First-principles data

Compound	System	Functional	Remark	Result
wurtzite AlN with Zn on 16.7% of the cation sites and Hf on 16.7% of the cation sites	stress-free, one quasi-random Al32Zn8Hf8N48 cell, lowest unconstrained path found for polarization reversal in 48 formula units	HSE06 on r²SCAN+rVV10 geometries	-	calculated band gap (at the transition state) 3.17 eV
Ruddlesden-Popper Sr4Ti3O10	(001) film at 0% biaxial strain, space group Cmce	HSE06 on r²SCAN+rVV10 geometries	not checked against measurements; its symmetry isn't settled	calculated band gap 3.40 eV
layered hexagonal AlN (layers constrained to be planar) with 25% of the cations replaced by Sc atoms that fill adjacent basal planes one after another	Al₃₆Sc₁₂N₄₈ supercell, zero stress	r²SCAN+rVV10	the same calculation in HSE06 missed its lab check	calculated band gap (counting any defect levels) 3.07 eV
Mg-substituted polar orthorhombic HfO₂ with Mg on 3.12% of cation sites and 1.56% of the O sites vacant to compensate it	(001) film, biaxial strain ε = +1%, one Hf₃₁MgO₆₃ quasirandom cell, lowest-lying unconstrained +P to −P path found, 32 f.u.	HSE06 on r²SCAN+rVV10 geometries	-	calculated band gap (at the transition state) 5.73 eV
orthorhombic Pca2₁ ZrO₂	-2% biaxial strain in the (111) plane of the film	HSE06 on r²SCAN+rVV10 geometries	not checked against measurements	calculated band gap 5.56 eV
polar orthorhombic (space group No. 29) ZrO₂ co-substituted with Y (12.5% of cation sites) and Ge (6.25% of cation sites) plus compensating O-site vacancies (3.12% of O sites)	no applied stress, one SQS realization with cell contents Zr₂₆Y₄Ge₂O₆₂	DFT (PBEsol)	not checked against measurements	calculated band gap (counting any defect levels) 3.66 eV
polar orthorhombic (space group No. 29) ZrO₂ co-substituted with La (6.25% of cation sites) and Al (6.25% of cation sites) plus compensating O-site vacancies (3.12% of O sites)	no applied stress, one SQS realization with cell contents Zr₂₈La₂Al₂O₆₂	DFT (PBEsol)	not checked against measurements; the polar phase is strongly distorted	calculated band gap (counting any defect levels) 3.65 eV
wurtzite GaN co-doped with Zn (4.17% of cation sites) and Nb (2.08% of cation sites)	no applied stress, one SQS realization with cell contents Ga₄₅Zn₂NbN₄₈	HSE06 on r²SCAN+rVV10 geometries	this method missed its lab check	calculated band gap (counting any defect levels) 3.05 eV
perovskite SrTiO₃ with 3 Sr replaced by Ba in a supercell of 4 formula units	lowest arrangement found, (001) film clamped to the lattice of SrVO3, space group P4mm	DFT (PBEsol)	not checked against measurements; functionals give different forms of the perovskite cell; for one orientation of the dopants	calculated band gap 1.91 eV
wurtzite AlN with Mg on 25% of the cation sites and Hf on 25% of the cation sites, with the dopants confined to every second basal plane	stress-free, Al24Mg12Hf12N48 cell	HSE06 hybrid DFT	this method missed its lab check	calculated band gap (counting any defect levels) 2.46 eV
an antiparallel bilayer of SnS2 on H-MoTe2 in AbA CbA stacking	sites lettered from the bottom, anions in capitals, strained to a common lattice	r²SCAN+rVV10	not checked against measurements	calculated band gap 0.22 eV
antipolar orthorhombic (Pbca) ZrO2 with Gd on 18.8% of the cation sites and compensating vacancies on 4.69% of the O sites	stress-free, one quasi-random Zr26Gd6O61 cell	DFT-LDA	not checked against measurements; the antipolar phase is strongly distorted; a more distorted form of the stress-free antipolar phase is lower; 4f levels left out	calculated band gap (counting any defect levels) 3.35 eV
TiO₂ anatase	biaxially strained (112) film, ε = -2%, space group C2/c	G0W0@PBEsol on r²SCAN+rVV10 geometries	not checked against measurements	calculated band gap 3.85 eV
anatase TiO₂ co-doped with 1 La and 1 Ta on Ti sites per 16 formula units	lowest-energy configuration found, zero stress, space group C2	HSE06 on r²SCAN+rVV10 geometries	not checked against measurements	calculated band gap 3.48 eV
wurtzite GaN with Lu on 8.33% of the cation sites	(0001) film at +3% biaxial strain, one quasi-random Ga44Lu4N48 cell, lowest unconstrained path found for polarization reversal in 48 formula units	HSE06 on r²SCAN+rVV10 geometries	-	calculated band gap (at the transition state) 2.66 eV
tetragonal P42/nmc HfO₂ with Er substituting 6.25% of the cation sites and charge-compensating vacancies on 1.56% of the O sites	epitaxial constraint: polar phase (001), biaxial strain -2%, orientation of lowest energy for this phase, 1 SQS, Hf₃₀Er₂O₆₃	r²SCAN+rVV10	not checked against measurements; 4f levels left out	calculated band gap (counting any defect levels) 4.82 eV
Al-substituted polar orthorhombic ZrO₂ with Al on 6.25% of cation sites and 1.56% of the O sites vacant to compensate it	film orientation (001), +2% biaxial strain, Zr₃₀Al₂O₆₃ simulation cell, one quasi-random structure	HSE06 on r²SCAN+rVV10 geometries	not checked against measurements; the polar phase is strongly distorted	calculated band gap (counting any defect levels) 5.05 eV
5-layer stack of InSe in AbbA BccB CaaC AbbA BccB stacking	stacking order: bottom → top, anions: uppercase	HSE06 on r²SCAN+rVV10 geometries	not checked against measurements	calculated band gap 1.43 eV
rock salt AlN with B on 20.8% of the cation sites	stress-free, one quasi-random Al38B10N48 cell	r2SCAN meta-GGA	the same calculation in HSE06 missed its lab check	calculated band gap (counting any defect levels) 3.57 eV
wurtzite Al₀.₇₅Sc₀.₂₅N co-doped with Zn (2.08% of cation sites) and Zr (2.08% of cation sites)	no applied stress, one SQS realization with cell contents Al₃₄Sc₁₂ZrZnN₄₈	DFT (PBEsol)	the same calculation in HSE06 missed its lab check	calculated band gap (counting any defect levels) 3.18 eV
wurtzite-structure Al₀.₇₅Sc₀.₂₅N with 6.25% cation-site occupancy by germanium and 2.08% charge-compensating metal-site vacancies	fully relaxed, one Al₃₂Sc₁₂Ge₃N₄₈ SQS, uniform switching through the layered hexagonal (P6_3/mmc) structure	HSE06 on r²SCAN+rVV10 geometries	-	calculated band gap (at the transition state) 3.28 eV
Al-Ta co-doped m-Hf₀.₅Zr₀.₅O₂ (P21/c), 12.5 cat% Al and 12.5 cat% Ta	no applied stress, one SQS realization with cell contents Hf₁₂Zr₁₂Al₄Ta₄O₆₄	HSE06 hybrid DFT	not checked against measurements	calculated band gap (counting any defect levels) 5.11 eV
polar orthorhombic (Pca21) ZrO2 with Ge on 6.25% of the cation sites	(001) film at -2% biaxial strain, one quasi-random Zr30Ge2O64 cell, uniform polarization reversal through the tetragonal structure	HSE06 on r²SCAN+rVV10 geometries	-	calculated band gap (at the transition state) 5.58 eV
polar orthorhombic (Pca21) HfO2 with Co on 3.12% of the cation sites and compensating vacancies on 1.56% of the O sites	stress-free, one quasi-random Hf31CoO63 cell	HSE06 hybrid DFT	not checked against measurements	calculated band gap (counting any defect levels) 4.50 eV